Computed values

amorphous InGaZnO4, O atom (bonded to 1 In, 2 Ga and 1 Zn; 2.94 Å from the defect) at an O vacancy holding two H (charge +2; as one H on metal and a hydroxyl; the missing O was bonded to 3 In and 1 Ga; nearest metals In at 2.1 Å, In at 2.2 Å, Ga at 2.3 Å, In at 2.4 Å and Ga at 3.4 Å) / HSE06 on r²SCAN geometries (remark: such values missed their lab check; a learned potential made the glass; the sign means little, as η is near 1) / nuclear quadrupole coupling constant C_Q of ¹⁷O -1.21 MHz